r2SCAN+D3(BJ) run on 2H-WSe2, under +3% shear between [11-20] and [0001] finished: lowest zone-center optical phonon frequency (negative if imaginary) = 20.40 cm⁻¹
HSEsol run on ZrPtPdZn (space group Imm2), same cell size and shape as ZrPtNiZn finished: density of electronic states g(E) within roughly 0.2 eV on either side of the Fermi level = 0.451 states/eV per atom, mean Fermi velocity ⟨vF⟩ = 6.114 10⁵ m/s
LDA run on PbCd5Te2S4 (space group P1) (remark: doubtful: it includes the strain energy of another functional's geometry) finished: mixing energy relative to PbCd5S6 and PbCd5Te6 in the R3 structure = 0.707 meV/atom
rMS-RPBEl run on Ga2Al2N3As (space group P3m1), +1% (0001) biaxial strain finished: V/N = 13.6 Å³/atom